First-principles data

With r2SCAN, we obtain for tetragonal Sn$_{3}$Mn$_{2}$Si$_{4}$ (I4/mmm) a volume of 17.5 Å³/atom.
With r2SCAN, we obtain for Nb6Mn6ZnGaSi4 (Pmm2) a formation energy of -0.45 eV/atom.
With r2SCAN+rVV10, we obtain for TaNb2Se5 (C2221) a density of 7.46 g/cm³, an energy above competing phases of 1 meV/atom, a cohesive energy of 5.43 eV/atom and a states at Fermi level of 0.45 per eV per atom.
With r2SCAN, we obtain for monoclinic ZnCoVTi$_{2}$Si (Pc) a formation energy of -0.44 eV/atom.
Calculations on the (100) face of elpasolite EuNaCs$_{2}$F$_{6}$ with r2SCAN+rVV10 yield a surface energy of 0.47 J/m2.
With r2SCAN+U, we obtain for monoclinic AlInNi$_{2}$O$_{5}$ (P2$_{1}$/m) a density of 5.89 g/cm³ and an energy above competing phases of 40 meV/atom.
With r2SCAN+U, we obtain for La9Ni5O19 (Fmm2) a formation energy of -2.90 eV/atom.
With PBEsol+DMFT at 600 K with a fixed double counting, paramagnetic, we obtain for triclinic Fe$_{8}$B$_{15}$C (P1) (double counting: fixed, bands: pbesol, kelvin: 600) a paramagnet's gap by DMFT of 0.0 eV, a mass enhancement by DMFT of 1.30, an electronic heat capacity coefficient γ by DMFT, per formula unit of 24.2 mJ/(mol K²), a paramagnet's largest lasting local moment along one axis by DMFT of 0.25 μB and a largest instantaneous local moment along one axis by DMFT of 1.68 μB.
Calculations on monoclinic Sc$_{2}$MgS$_{4}$ (C2/m) with r2SCAN yield a density of 3.01 g/cm³ and a cohesive energy of 5.08 eV/atom.
With r2SCAN, we obtain for Ta2MoFe6 (P63mc) a computed band gap of 0.00 eV.
With r2SCAN+DMFT at 600 K with a fixed double counting, we obtain for MgFe2Ni3Sb3 (I-4m2) a magnetic ions' share of the states at the poorer edge of the gap by DMFT, taken as 0 if there is no gap or a wide band sets it of 0.00 % and a mean lasting moment of the Fe atoms by DMFT of 2.64 μB.
With the RPA on formation and cohesion (on r2SCAN's orbitals), we obtain for pyrochlore Ti$_{2}$Y$_{2}$O$_{7}$ (Fd-3m) a cohesive energy by the RPA of 6.78 eV per atom.
With r2SCAN, we obtain for CaMnTiN3 (C2/m) a computed least direct gap of 0.97 eV.
Calculations on tetragonal MoCu$_{2}$O$_{5}$ (I4$_{1}$/a) with r2SCANh yield a volume of 11.7 Å³/atom.
With r2SCAN, we obtain for AgAl3O5 (C2/m) a net magnetic moment of 0.00 μB/atom.
Calculations on trigonal ScZn$_{2}$LiS$_{4}$ (P-3m1) with r2SCANh yield a formation energy of -1.50 eV/atom.
With r2SCAN+rVV10, we obtain for triclinic Mg$_{3}$O$_{5}$Se (P-1) a formation energy of -2.29 eV/atom.
Calculations on hexagonal GaSiO$_{2}$ (P-6m2) with r2SCAN yield a volume of 18.3 Å³/atom.
Calculations on BiMnV2Te2 (P-3m1) with r2SCAN+rVV10 yield a net magnetic moment of 0.69 μB/atom.
Calculations on AlPO4 (P-6m2) with r2SCAN yield a formation energy of -2.13 eV/atom. When AlPO4 (phase not stated) is measured, the formation enthalpy is -1733 kJ/mol (298 K).
Calculations on the (11-2) face of monoclinic FeMnCeB$_{6}$ (C2/m) with r2SCAN yield a surface energy of 2.33 J/m2.
Calculations on IrO(AsO4) (Pnna) with r2SCAN+rVV10 yield a net magnetic moment of 0.04 μB/atom.
Calculations on cubic ZnPd$_{2}$Ti (Fm-3m) with PBEsol yield a volume of 14.4 Å³/atom.
With derived from DFT (r2SCAN), we obtain for rhombohedral Ba$_{2}$V$_{3}$O$_{3}$PF$_{18}$ (R32) (start: r²SCAN) a band gap of the r2SCAN run from which G0W0 starts of 4.08 eV.
With r2SCAN, we obtain for triclinic In$_{3}$O$_{5}$ (P1) a volume of 13.3 Å³/atom.
Calculations on tetragonal RuCrBaH$_{7}$ (P4$_{2}$/mmc) with HSE06 yield a computed band gap of 0.46 eV.
With r2SCAN, we obtain for Ni2AlSi (P4/mmm) a density of 6.35 g/cm³, a cohesive energy of 4.93 eV/atom and a states at Fermi level of 0.231 per eV per atom.
Calculations on BaIrO5 (P-1) with r2SCAN yield a shear modulus of 28 GPa and a Young's modulus of 74 GPa.
With HSE06, we obtain for Mn6TeO12 (R-3) a computed band gap of 2.07 eV.
Calculations on the (031) face of orthorhombic Sb (Imma) with r2SCAN+D4 yield a surface energy of 0.35 J/m2.
Calculations on tetragonal CuPd$_{2}$Fe (P4/mmm) with r2SCAN yield a gain of a spin spiral over the lowest collinear order of 0.0 meV per magnetic atom, a twist of the spin spiral of 0 ° per nm, an angle from collinear of the spiral's nearest spins that turn of 0.00 ° and a share of a twist's cost that competing couplings take away of 70 %.
Calculations on trigonal FeBi$_{2}$Te$_{5}$ (P-3m1) with r2SCAN+rVV10 yield a density of 7.34 g/cm³, an energy above competing phases of 93 meV/atom and a cohesive energy of 2.93 eV/atom.